Computed values

Compound & Symmetry & System & experiment & Functional & Remark & Result \\
\hline
InGa3P3Sb & P3m1 & (11-20) surface, 6.0 Å film & - & mBEEF & doubtful: it includes the strain energy of another functional's geometry & surface energy 0.56 J/m2 \\
tetragonal YScNb$_{2}$Ge$_{2}$ & #99 & H$_\text{i}^{0}$ center, 24-atom cell & - & GGA-PBEsol & - & density of states within about 0.4 eV of the Fermi level 0.697 states/eV per atom \\
A15 Cr$_{3}$Ge & - & Sn$_\text{Ge}$ center, 1 in 8 & - & vdW-DF2 & doubtful: it includes the strain energy of another functional's geometry & substitution energy 1.67 eV \\
orthorhombic AgSn$_{2}$Bi(001) & #63 & 8.5 Å film & - & GGA-PBEsol & - & mean distance to the nearest neighbour 2.920 Å; distance between the film's outermost nuclei 7.072 Å; shortest distance between two atoms 2.848 Å \\
rhombohedral RbPt$_{2}$Se$_{3}$ & #166 & - & - & vdW-DF-C09 & - & calculated widest gap near the Fermi level 1.026 eV; calculated gap between filled and empty levels 1.026 eV \\
CoCu6Al & Pmmm & - & - & BEEF-vdW & - & density of states within about 0.4 eV of the Fermi level 0.496 states/eV per atom; largest spin moment on one atom 1.385 μB \\
palladium diselenide & - & (11$\bar{2}$0) slab, about 8 Å thick, with Sn for the outermost Pd & - & HISS & - & density of states within about 0.2 eV of the Fermi level 0.144 states/eV per atom \\
tetragonal Ta$_{6}$Mo(001) & #139 & 11.5 Å film & - & WC & - & work function 3.20 eV \\
Pd2AgGa & P4/mmm & (110) surface, 6.2 Å film & - & HSE12s & - & calculated band gap 0.00 eV \\
rhombohedral Co$_{5}$Pt$_{2}$Ni & #160 & - & - & PET-OMat-S (machine-learned potential) & - & shear modulus (Hill average) 87.48 GPa; Young's modulus (Hill average) 230.5 GPa; elastic constant C11 385.0 GPa; elastic constant C12 152.5 GPa; elastic constant C13 121.8 GPa; elastic constant C33 338.4 GPa \\
Mn2As & F-43m & (110) surface, 3.9 Å film & - & GGA-PBEsol & doubtful & density of states within about 0.2 eV of the Fermi level 0.871 states/eV per atom; spin polarisation near the Fermi level 9.48 %; largest spin moment on one atom 2.939 μB \\
trigonal SrVZnF$_{6}$ & #149 & - & - & HSE & - & largest spin moment on one atom 2.450 μB \\
trigonal phosphorus & #164 & 2D slab, 2 layers & P (black phosphorus, Cmce): band gap 2.05 eV (monolayer, electronic (quasiparticle) gap, approximate) & TASK & - & calculated smallest direct gap 2.391 eV \\
tetragonal Hf$_{3}$Fe$_{2}$Ni & #123 & Va$_\text{Hf}^{0}$ center (next to 8 Fe), 24-atom cell & - & r²SCAN-L & - & density of states within about 0.4 eV of the Fermi level 0.666 states/eV per atom \\
tetragonal Sr$_{2}$RhPtN & #123 & C$_\text{N}$ center, 1 in 6 & - & HSE & - & substitution energy 1.59 eV \\
monoclinic Zr$_{2}$TiGeO$_{8}$ & #3 & Sb$_\text{Ge}$ center, 1 in 4 & - & r²SCAN+rVV10 & - & net spin moment of the cell 1 μB; largest spin moment on one atom 0.218 μB \\
tetragonal PdZn$_{8}$ & #139 & - & - & GAM & - & density of states within about 0.4 eV of the Fermi level 0.244 states/eV per atom \\
monoclinic In$_{3}$PAs$_{2}$ & #6 & Te$_\text{P}$ center (site 1 of 2), 1 in 4 & - & GGA-PBEsol & doubtful & substitution energy 0.36 eV \\
YMn₂Al₅ & I4/mmm, #139 & neutral Y on the Al site (Y(Al)) (12-fold site), 32-atom cell & - & r²SCAN & - & mean outward shift of the defect site's first shell of neighbours 0.072 Å; largest shift of a host atom 0.100 Å \\
monoclinic Mo$_{2}$Ge$_{3}$ & #12 & Mo$_\text{i}^{0}$ center, 30-atom cell, Mo-rich & - & HSE & doubtful: it includes the strain energy of another functional's geometry & formation energy 0.26 eV \\
monoclinic NbWMo$_{2}$Se$_{8}$ & #8 & Va$_\text{Se}^{0}$ center (site 4 of 8), 24-atom cell & - & HSE12s & - & density of states within about 0.4 eV of the Fermi level 0.275 states/eV per atom \\
monoclinic BaIn$_{3}$Bi$_{2}$ & #12 & - & - & r²SCAN+SOC & - & density of states within about 0.4 eV of the Fermi level 0.395 states/eV per atom \\
TiW4 & I4/m & (110) surface, 10.0 Å film & - & MS-PBEl & - & work function 3.97 eV \\
Li2BaAs2 & I4/mmm & (100) surface, 11.2 Å film & - & TM & - & ionization energy 2.71 eV \\
hexagonal CaSb(11$\bar{2}$0) & #194 & 14.2 Å film & - & HSE & - & calculated band gap 0.00 eV \\
orthorhombic nickel orthovanadate & #64 & F$_\text{O}$ center (site 2 of 3), 1 in 16 & - & vdW-DF-C09 & - & net spin moment of the cell 11 μB; largest spin moment on one atom 1.458 μB \\
Cs2PbCl6 & P-3m1 & - & - & GGA-PBEsol & without LO-TO splitting & highest zone-center phonon frequency 261 cm-1 \\
tetragonal Ti$_{3}$MoNi$_{2}$ & #123 & - & - & r²SCAN & - & lattice constant a 3.108 Å; lattice constant c 8.799 Å; density 6.971 g/cm³; mean distance to the nearest neighbour 2.620 Å; shortest distance between two atoms 2.579 Å \\
tetragonal Au$_{2}$Sn(101) & #139 & 13.6 Å film & - & LDA & - & work function 4.55 eV \\
monoclinic Ta$_{7}$VCr$_{2}$Rh$_{2}$ & #8 & - & - & GGA-PBEsol & - & formation energy -0.15 eV/atom \\
cubic palladium phosphide sulfide(001) & #198 & 11.6 Å film & - & LDA & doubtful: it includes the strain energy of another functional's geometry & surface energy 0.66 J/m2 \\
orthorhombic Sr$_{6}$TiMnSn$_{2}$O$_{14}$ & #38 & - & - & BEEF-vdW & - & net magnetic moment 0.12 μB/atom \\